Formula, Space group, Functional, Remark, Result
TbNaCs2Br6 elpasolite, -, r²SCAN+rVV10 shifted to the HSE06 gap, 4f levels left out, refractive index n (λ → ∞) 1.76; electronic dielectric constant 3.09; index of refraction at 589 nm 1.79; Abbe value 33; photon energy hν at the 1 per micron onset of direct absorption 5.66 eV; calculated onset–gap separation (E_onset − E_gap) 0.17 eV
tetragonal VCs2Cl6, "I4/mmm, no. 139", r²SCAN+U+rVV10 shifted to the HSE06 gap, -, refractive index n (λ → ∞) 1.87; electronic dielectric constant 3.51; index of refraction at 589 nm 1.96; long-wavelength birefringence 0.038; refractive-index anisotropy at 589 nm 0.051; photon energy hν at the 1 per micron onset of direct absorption 2.69 eV